Simulation summary

wurtzite zinc monoxide [P63mc], point defect Ir_{Zn}
functional: HSE06
lower bound to the Huang-Rhys S factor for hole capture at a centre in charge state +1: 17.4
classical hole capture barrier from the configuration coordinate diagram (initial charge +1): 0.05 eV

bare RuO2(110), ordered monolayer of the thiol C12H26S (R-SH → RS* + H*, R = dodecyl, H* on a surface anion), 5.1 molecules per nm², 2 per cell
functional: rev-vdW-DF2
remark: this kind of calculation missed its lab check; r2SCAN+rVV10's magnetism here may be an artefact; a packing that reacted further is lower, so the layer may not last; without spin, though the layer may be magnetic
film thickness from the topmost atom of the uncoated substrate to the topmost atom of the monolayer, ignoring hydrogen: 16.1 Å

β-Si3N4(0001) slab with 6.0 NH2 and 6.0 NH surface sites per nm², reaction N-H* + Nb(OEt)5 → N-Nb(OEt)4* + EtOH (first ligand exchange), 1.50 nm² supercell
functional: HSE06-D3(BJ)//r2SCAN+rVV10
remark: r2SCAN+rVV10 missed its lab check on barriers
intrinsic activation energy (adsorbed state to transition state): 0.84 eV
transition state energy ETS referenced to the non-interacting reactants: -0.53 eV
reverse activation energy relative to the adsorbed products: 0.20 eV
overall barrier for reaction and desorption, taken as the largest uphill energy difference from any earlier to any later state: 1.05 eV

intermediate of the gas-phase protolysis Ti(N(CH3)2)3Cp + HCOOH → Ti(N(CH3)2)2(HCOO)Cp + HN(CH3)2, total spin 0, its only reacting bonds being the reactant-side Ti-N and the product-side H-N
functional: ωB97X-D3(BJ)
r_Ti–N (bond cleaved in the reaction): 2.13 Å
Mayer bond order of the reaction's scissile Ti–N bond: 0.58
r_H–O (bond cleaved in the reaction): 1.59 Å
Mayer bond order of the reaction's scissile H–O bond: 0.30
r(Ti–O) for the bond made in the reaction: 3.90 Å
MBO of the Ti–O bond that forms in the reaction: 0.03

Ar at the (10-11)[1-210] symmetric tilt grain boundary in hcp Ru, substituting for Ru 2.3 Å from the boundary plane, one solute atom per 0.66 nm²
functional: r2SCAN
remark: this method missed its lab check
segregation energy relative to a substitutional site in bulk Ru (negative = favorable segregation): -0.96 eV

single interstitial Li atom in a-Ti38B25N37, largest interstitial voids as initial sites, relaxed, arithmetic mean over sites
functional: PBEsol on r2SCAN geometries
remark: the same calculation in r2SCAN missed its lab check; a learned potential made the glass; other atoms move most in some hops; single hops understate the barrier to diffusion
lowest barrier for a single hop: 1.29 eV
E_sol at the saddle point of the easiest hop, referenced to bulk Li: 0.34 eV

α-cristobalite SiO2(101) at a single-silanol coverage of 4.9 groups/nm², etch step (*O)SiF(CH3)2 + HF(g) → *OH + SiF2(CH3)2(g) (HF breaking the last Si-O back bond), 1.63 nm² surface cell
functional: HSE06-D3(BJ)//r2SCAN+rVV10
remark: r2SCAN+rVV10 missed its lab check on barriers
barrier height ΔE‡ above the adsorbed pre-reaction complex: 1.30 eV
transition state energy ETS referenced to the free reactants: 0.67 eV
reverse activation energy relative to the adsorbed products: 1.12 eV

rutile SnO2 [P42/mnm], Co on Sn's site, net spin 2 μB at charge +1 and 1 μB at charge 0
functional: HSE06
remark: the spin is unsure; such barriers missed their lab check, and real ones can be far lower
classical barrier for electron capture at charge state +1 (configuration-coordinate diagram): 1.77 eV
Marcus barrier height for electron trapping at the defect with charge +1: 2.12 eV
classical h⁺ capture barrier (CCD curve crossing, q_initial = 0): 0.08 eV
Marcus barrier for hole capture in charge state 0: 0.08 eV

dimerized Si(100) (2×1) fully covered by OH/H pairs, one per dimer, with the OH groups in line along one side of the row, C atom (in a molecule with no bond to the surface; bonded to H, O and C) of intact adsorbed benzaldehyde, coverage = 0.85/nm2
functional: r2SCAN on r2SCAN+rVV10 geometries
remark: the surface is metastable, as it has a lower form; at best metastable, as a reacted form is lower; less sure, as electrons probably drifted into a level that the hole pulls down; a charge-transfer final state, so the main line may lie higher
q_Bader(C) with the core hole (hole charge included): -0.23 e
increase in the adsorbate's Bader electron population with the core hole (an overestimate of the charge transfer): 0.63

gas-phase protolysis Ru(acac)2(CO)2 + H2O2 → Ru(acac)(OOH)(CO)2 + Hacac, Hacac: acetylacetone (enol), acac: acetylacetonate
functional: transition-state theory with Eckart tunneling on ωB97M-V//ωB97X-D3(BJ)
remark: this method missed its lab check on rates; part of the path wasn't followed, so the barrier may be higher
log10 of the high-pressure-limit rate constant (cm³ molecule⁻¹ s⁻¹) at 100 °C: -20.5
log10 of the high-pressure-limit rate constant (cm³ molecule⁻¹ s⁻¹) at 200 °C: -18.0
log10 of the high-pressure-limit rate constant (cm³ molecule⁻¹ s⁻¹) at 300 °C: -17.0
log10 of the high-pressure-limit rate constant (cm³ molecule⁻¹ s⁻¹) at 400 °C: -16.5

H in-diffusion at Si-terminated Mo3Si(110), depth window 0–2.15 Å → 2.15–4.3 Å for the most weakly bound of 10.3 H nm⁻² (7/cell), between the most stable sites of each window, other adatoms on the surface, no tunneling
functional: rev-vdW-DF2 + harmonic transition-state theory
remark: not checked against measurements
decimal logarithm of the rate constant k in reciprocal seconds at 200 °C: 4.8
decimal logarithm of the rate constant k in reciprocal seconds at 300 °C: 6.3
decimal logarithm of the rate constant k in reciprocal seconds at 400 °C: 7.3

the aqueous equilibrium [Rh(NH3)4(H2O)2]³⁺ + NH3 ⇌ [Rh(NH3)5(H2O)]³⁺ + H2O
functional: LC-ωPBE-D3(BJ)/SMD//B3LYP-D4 with no outer waters
remark: the same calculation in ωB97M-V/SMD missed its lab check; the method's mean absolute error on like measurements is 10.4 log units
common logarithm of the equilibrium binding constant at 25 °C: 11.3